DFT results

Task: estimate the scalar-relativistic LDA result for an isolated Rb⁰–Cd⁰ atom pair (lowest state found, impact parameter b = 0, vs. Ecm) (remark: not checked against measurements).
Answer: distance of closest approach at 1 eV 2.565 Å, distance of closest approach at 3 eV 2.220 Å, distance of closest approach at 10 eV 1.810 Å, distance of closest approach at 30 eV 1.487 Å, distance of closest approach at 100 eV 1.170 Å and distance of closest approach at 300 eV 0.920 Å

Task: estimate the RPBE on rescaled r2SCAN geometries result for a free-standing 0.78 nm thick (001) film of tetragonal molybdenum disilicide (MoSi₂) [I4/mmm] (6-atomic-layer slab, both surfaces Si-terminated, unrelaxed spacing of 1.29 Å to the subsurface Mo layer, ordered H adlayer (9.7 atoms/nm²) on the top surface, T = 300 K, transport along [110]) (remark: not checked against measurements).
Answer: width-normalized ballistic conductance 6.72 G₀/nm, specific ballistic conductance Gb/A 0.661 ×10¹⁵ S/m², ballistic conductance per unit area normalised by its bulk value 5.71 and (σ/τ)/(σ/τ)_bulk at equal constant τ 3.64

Task: estimate the r2SCAN+rVV10 result for CoCp2 adsorbed on fluorinated monoclinic HfO2(-111), with 18.3 F per nm² (coverage 0.76 × 10¹⁴ cm⁻², molecular state) (remark: the surface is metastable, as it has a lower form; a bond of the surface opens).
Answer: shortest non-bonded adsorbate H to surface Hf distance 3.21 Å, largest Δr(Co–C) upon adsorption -0.098 Å and maximum change in C–C bond length upon adsorption 0.022 Å

Q: What does binary-encounter-Bethe (BEB) theory on Hartree-Fock orbitals with an ωB97M-V threshold give for gaseous Al(OSiH3) (name: (siloxo)aluminium) (remark: not checked against measurements)?
A: The σ_ion (total, electron impact, 70 eV) is 8.46 Å², the σ_ion (total, electron impact, 100 eV) is 7.98 Å², the σ_ion (total, electron impact, 200 eV) is 6.08 Å², the σ_ion (total, electron impact, 500 eV) is 3.47 Å² and the σ_ion (total, electron impact, 1000 eV) is 2.08 Å².

Task: estimate the transition-state theory on HSE06-D3(BJ)//r2SCAN+rVV10 result for the reaction Ru(tmm)(CO)3 → Ru(tmm)(CO)2* + CO (Ru(tmm)(CO)3 = tricarbonyl(trimethylenemethane)ruthenium) on amorphous SiO2 with 4.1 OH per nm² (1.45 nm² cell, gas at 10 Pa) (remark: r2SCAN+rVV10 missed its lab check on sticking probabilities; one patch of a glass that a learned potential made; the adsorbed and transition states count from slightly different forms of the surface; the saddle may be that of another motion; the slab has a lower form; with estimated vibrations).
Answer: log10 of the site-normalized net reaction rate in s⁻¹ at 150 °C, with competing channels neglected -13.3, log10 of the site-normalized net reaction rate in s⁻¹ at 250 °C, with competing channels neglected -11.1, log10 of the site-normalized net reaction rate in s⁻¹ at 350 °C, with competing channels neglected -9.5 and log10 of the site-normalized net reaction rate in s⁻¹ at 450 °C, with competing channels neglected -8.4

Q: What does PBE0-D3(BJ) give for the gas-phase reaction TaCl4(NSi2H6) → TaCl4 + NSi2H6 (NSi2H6: disilylamido) (remark: not checked against measurements)?
A: The ΔH_diss(298 K) of the bond is 363.7 kJ/mol and the ΔrS(298 K, 1 bar) is 211 J/(mol K).

Task: estimate the a collision-limit estimate on r2SCAN-D4//PBE0-D3(BJ) result for the gas-phase reaction TiCl4(NH3) → TiCl4 + NH3 (remark: not checked against measurements).
Answer: log10 k∞ (s⁻¹), upper bound, 200 °C 10.1, log10 k∞ (s⁻¹), upper bound, 300 °C 11.3 and log10 k∞ (s⁻¹), upper bound, 400 °C 12.1

Task: estimate the scalar-relativistic PBE0 result for an isolated Al⁰–Ar⁰ atom pair (lowest state found, impact parameter b = 0, vs. Ecm) (remark: not checked against measurements).
Answer: distance of closest approach at 1 eV 2.212 Å, distance of closest approach at 3 eV 1.866 Å, distance of closest approach at 10 eV 1.525 Å, distance of closest approach at 30 eV 1.242 Å, distance of closest approach at 100 eV 0.918 Å and distance of closest approach at 300 eV 0.635 Å